(100) ordered Hf0.5Zr0.5AsS surface (Imm2, No. 44), film 3.6 angstroms in thickness | MACE-MPA-0 (machine-learned potential) | specific surface energy 0.92 J/m²
Ti3AuN (Pm-3m, No. 221), neutral Au vacancy, 35 atoms per supercell | PBEsol | average DOS within approximately ±0.4 eV of the Fermi level 0.937 states/eV per atom | total spin magnetic moment of the cell 0.000 Bohr magnetons | largest on-site spin moment 0.000 Bohr magnetons